TiSc2C2 (C2/c, No. 15) by r²SCAN (remark: doubtful) -> ρ(300 K) 60.4 uOhm cm
Zr3SeS5 (R3, No. 146), -1% biaxial strain in the (0001) plane by HSE06+D3 -> mean atomic volume 23.3 Å3/atom